Computed values

1. Nb/N co-doped HfO$_2$ (antipolar o-phase, Pbca, 3.12% Nb on cation sites, 1.56% N on anion sites), stress-free, Hf$_{31}$NbO$_{63}$N SQS supercell, one configuration: GGA-PBEsol (remark: not checked against measurements) smallest pseudocubic lattice constant 4.987 Å, intermediate pseudocubic lattice constant 5.043 Å, max(a$_{pc}$, b$_{pc}$, c$_{pc}$) 5.217 Å
2. monoclinic HfO$_2$, space group P21/c, doped with yttrium (6.25% of cation sites) and containing 1.56% compensating oxygen vacancies, epitaxial constraint: polar phase (111), biaxial strain +3%, orientation of lowest energy for this phase, 1 SQS, Hf$_{30}$Y$_2$O$_{63}$: GGA-PBEsol (remark: not checked against measurements) smallest pseudocubic lattice constant 4.976 Å, intermediate pseudocubic lattice constant 5.143 Å, max(a$_{pc}$, b$_{pc}$, c$_{pc}$) 5.333 Å
3. monoclinic Hf$_{0.5}$Zr$_{0.5}$O$_2$, space group P21/c, with La on 12.5% and Ta on 12.5% of cation sites, stress-free, Hf$_{12}$Zr$_{12}$La$_4$Ta$_4$O$_{64}$ SQS supercell, one configuration: r²SCAN (remark: not checked against measurements) smallest pseudocubic lattice constant 5.186 Å, intermediate pseudocubic lattice constant 5.276 Å, max(a$_{pc}$, b$_{pc}$, c$_{pc}$) 5.348 Å
4. monoclinic ZrO$_2$, space group P21/c, doped with gallium (6.25% of cation sites) and containing 1.56% compensating oxygen vacancies, epitaxial constraint: polar phase (001), biaxial strain 0%, orientation of lowest energy for this phase, 1 SQS, Zr$_{30}$Ga$_2$O$_{63}$: r2SCAN+rVV10 (remark: not checked against measurements) smallest pseudocubic lattice constant 5.051 Å, intermediate pseudocubic lattice constant 5.261 Å, max(a$_{pc}$, b$_{pc}$, c$_{pc}$) 5.282 Å
5. monoclinic ZrO$_2$, space group P21/c, doped with beryllium (3.12% of cation sites) and containing 1.56% compensating oxygen vacancies, epitaxial constraint: polar phase (001), biaxial strain +2%, orientation of lowest energy for this phase, 1 SQS, Zr$_{31}$BeO$_{63}$: r2SCAN+rVV10 (remark: not checked against measurements) smallest pseudocubic lattice constant 5.132 Å, intermediate pseudocubic lattice constant 5.179 Å, max(a$_{pc}$, b$_{pc}$, c$_{pc}$) 5.375 Å
6. monoclinic P21/c Hf$_{0.5}$Zr$_{0.5}$O$_2$ doped with 6.25% Si on the cation sites, epitaxial constraint: polar phase (001), biaxial strain +1%, orientation of lowest energy for this phase, 1 SQS, Hf$_{15}$Zr$_{15}$Si$_2$O$_{64}$: r²SCAN (remark: not checked against measurements) smallest pseudocubic lattice constant 5.085 Å, intermediate pseudocubic lattice constant 5.152 Å, max(a$_{pc}$, b$_{pc}$, c$_{pc}$) 5.373 Å
7. tetragonal (P42/nmc) Hf0.5Zr0.5O2 with uncompensated vacancies on 3.12% of the O sites, clamped to the polar phase's (111) plane at +2% biaxial strain, in its own lowest orientation, one quasi-random Hf16Zr16O62 cell: LDA (remark: not checked against measurements; the tetragonal cell is distorted, and is tetragonal only on average) smallest pseudocubic lattice constant 5.039 Å, intermediate pseudocubic lattice constant 5.051 Å, max(a$_{pc}$, b$_{pc}$, c$_{pc}$) 5.151 Å
8. tetragonal (P42/nmc) ZrO2 with Ba on 3.12% of the cation sites and compensating vacancies on 1.56% of the O sites, clamped to the polar phase's (001) plane at -3% biaxial strain, in its own lowest orientation, one quasi-random Zr31BaO63 cell: r²SCAN (remark: not checked against measurements) smallest pseudocubic lattice constant 4.922 Å, intermediate pseudocubic lattice constant 5.149 Å, max(a$_{pc}$, b$_{pc}$, c$_{pc}$) 5.302 Å
9. silicon-doped tetragonal-phase ZrO$_2$ (P42/nmc), doping level 6.25% of cation sites, epitaxial constraint: polar phase (111), biaxial strain +2%, orientation of lowest energy for this phase, 1 SQS, Zr$_{30}$Si$_2$O$_{64}$: r2SCAN+rVV10 (remark: not checked against measurements; the tetragonal cell is distorted, and is tetragonal only on average) smallest pseudocubic lattice constant 5.077 Å, intermediate pseudocubic lattice constant 5.142 Å, max(a$_{pc}$, b$_{pc}$, c$_{pc}$) 5.232 Å
10. polar orthorhombic (Pca21) ZrO2 with Gd on 6.25% of the cation sites and compensating vacancies on 1.56% of the O sites, clamped to the polar phase's (111) plane at -2% biaxial strain, in its own lowest orientation, one quasi-random Zr30Gd2O63 cell: GGA-PBEsol (remark: not checked against measurements; the best-oriented polar phase is strongly distorted) smallest pseudocubic lattice constant 5.076 Å, intermediate pseudocubic lattice constant 5.122 Å, max(a$_{pc}$, b$_{pc}$, c$_{pc}$) 5.177 Å
11. monoclinic P21/c ZrO$_2$ doped with 12.5% Ce on the cation sites, epitaxial constraint: polar phase (001), biaxial strain -2%, orientation of lowest energy for this phase, 1 SQS, Zr$_{28}$Ce$_4$O$_{64}$: LDA (remark: not checked against measurements; the monoclinic phase is strongly distorted) smallest pseudocubic lattice constant 4.967 Å, intermediate pseudocubic lattice constant 5.138 Å, max(a$_{pc}$, b$_{pc}$, c$_{pc}$) 5.391 Å
12. HfO$_2$ in the orthorhombic Pbcn structure, in-plane lattice fixed to the polar phase's (011) plane at +2% biaxial strain, most stable orientation of this phase: r²SCAN (remark: not checked against measurements) smallest pseudocubic lattice constant 4.830 Å, intermediate pseudocubic lattice constant 5.352 Å, max(a$_{pc}$, b$_{pc}$, c$_{pc}$) 5.639 Å
13. Nb/N co-doped Hf$_{0.5}$Zr$_{0.5}$O$_2$ (antipolar o-phase, Pbca, 6.25% Nb on cation sites, 3.12% N on anion sites), stress-free, Hf$_{15}$Zr$_{15}$Nb$_2$O$_{62}$N$_2$ SQS supercell, one configuration: r2SCAN+rVV10 (remark: not checked against measurements) smallest pseudocubic lattice constant 5.005 Å, intermediate pseudocubic lattice constant 5.063 Å, max(a$_{pc}$, b$_{pc}$, c$_{pc}$) 5.232 Å
14. charge-compensated Ga-doped tetragonal ZrO$_2$ (P42/nmc) with Ga on 12.5% of cation sites and vacancies on 3.12% of O sites, epitaxial constraint: polar phase (111), biaxial strain -2%, orientation of lowest energy for this phase, 1 SQS, Zr$_{28}$Ga$_4$O$_{62}$: GGA-PBEsol (remark: not checked against measurements; the tetragonal cell is distorted, and is tetragonal only on average) smallest pseudocubic lattice constant 5.046 Å, intermediate pseudocubic lattice constant 5.084 Å, max(a$_{pc}$, b$_{pc}$, c$_{pc}$) 5.138 Å
15. antipolar orthorhombic (Pbca) ZrO2 with Sc on 18.8% of the cation sites and compensating vacancies on 4.69% of the O sites, stress-free, one quasi-random Zr26Sc6O61 cell: LDA (remark: not checked against measurements) smallest pseudocubic lattice constant 5.014 Å, intermediate pseudocubic lattice constant 5.044 Å, max(a$_{pc}$, b$_{pc}$, c$_{pc}$) 5.119 Å
16. monoclinic Hf$_{0.5}$Zr$_{0.5}$O$_2$, space group P21/c, doped with holmium (6.25% of cation sites) and containing 1.56% compensating oxygen vacancies, stress-free, Hf$_{15}$Zr$_{15}$Ho$_2$O$_{63}$ SQS supercell, one configuration: GGA-PBEsol (remark: not checked against measurements) smallest pseudocubic lattice constant 5.146 Å, intermediate pseudocubic lattice constant 5.199 Å, max(a$_{pc}$, b$_{pc}$, c$_{pc}$) 5.308 Å
17. monoclinic HfO$_2$, space group P21/c, doped with neodymium (6.25% of cation sites) and containing 1.56% compensating oxygen vacancies, epitaxial constraint: polar phase (001), biaxial strain +2%, orientation of lowest energy for this phase, 1 SQS, Hf$_{30}$Nd$_2$O$_{63}$: GGA-PBEsol (remark: not checked against measurements) smallest pseudocubic lattice constant 5.142 Å, intermediate pseudocubic lattice constant 5.145 Å, max(a$_{pc}$, b$_{pc}$, c$_{pc}$) 5.359 Å
18. (In, Nb):ZrO$_2$, antipolar orthorhombic Pbca, In/(all cations) = 3.12%, Nb/(all cations) = 3.12%, stress-free, Zr$_{30}$InNbO$_{64}$ SQS supercell, one configuration: LDA (remark: not checked against measurements) smallest pseudocubic lattice constant 4.983 Å, intermediate pseudocubic lattice constant 5.030 Å, max(a$_{pc}$, b$_{pc}$, c$_{pc}$) 5.208 Å
19. vacancy-compensated Ba-doped HfO$_2$ in the antipolar Pbca structure, 6.25% Ba on cation sites, 3.12% V_O on O sites, stress-free, Hf$_{30}$Ba$_2$O$_{62}$ SQS supercell, one configuration: r²SCAN (remark: not checked against measurements) smallest pseudocubic lattice constant 5.007 Å, intermediate pseudocubic lattice constant 5.127 Å, max(a$_{pc}$, b$_{pc}$, c$_{pc}$) 5.278 Å
20. charge-compensated Lu-doped tetragonal Hf$_{0.5}$Zr$_{0.5}$O$_2$ (P42/nmc) with Lu on 12.5% of cation sites and vacancies on 3.12% of O sites, stress-free, Hf$_{14}$Zr$_{14}$Lu$_4$O$_{62}$ SQS supercell, one configuration: r²SCAN (remark: not checked against measurements) smallest pseudocubic lattice constant 5.109 Å, intermediate pseudocubic lattice constant 5.124 Å, max(a$_{pc}$, b$_{pc}$, c$_{pc}$) 5.139 Å
21. monoclinic HfO$_2$, space group P21/c, doped with barium (3.12% of cation sites) and containing 1.56% compensating oxygen vacancies, epitaxial constraint: polar phase (111), biaxial strain +3%, orientation of lowest energy for this phase, 1 SQS, Hf$_{31}$BaO$_{63}$: GGA-PBEsol (remark: not checked against measurements) smallest pseudocubic lattice constant 4.968 Å, intermediate pseudocubic lattice constant 5.147 Å, max(a$_{pc}$, b$_{pc}$, c$_{pc}$) 5.331 Å
22. monoclinic HfO$_2$, space group P21/c, with Al on 12.5% and Ta on 12.5% of cation sites, stress-free, Hf$_{24}$Al$_4$Ta$_4$O$_{64}$ SQS supercell, one configuration: r2SCAN+rVV10 (remark: not checked against measurements) smallest pseudocubic lattice constant 5.037 Å, intermediate pseudocubic lattice constant 5.065 Å, max(a$_{pc}$, b$_{pc}$, c$_{pc}$) 5.270 Å
23. antipolar orthorhombic (Pbca) Hf0.5Zr0.5O2 with Ca on 3.12% of the cation sites and compensating vacancies on 1.56% of the O sites, clamped to the polar phase's (111) plane at +2% biaxial strain, in its own lowest orientation, one quasi-random Zr16Hf15CaO63 cell: r²SCAN (remark: not checked against measurements) smallest pseudocubic lattice constant 5.091 Å, intermediate pseudocubic lattice constant 5.136 Å, max(a$_{pc}$, b$_{pc}$, c$_{pc}$) 5.307 Å
24. non-polar orthorhombic HfO$_2$ (space group Pbcn) co-doped with 3.12 cat.% Al and 3.12 cat.% Nb, stress-free, Hf$_{30}$AlNbO$_{64}$ SQS supercell, one configuration: r2SCAN+rVV10 (remark: not checked against measurements) smallest pseudocubic lattice constant 4.883 Å, intermediate pseudocubic lattice constant 5.182 Å, max(a$_{pc}$, b$_{pc}$, c$_{pc}$) 5.693 Å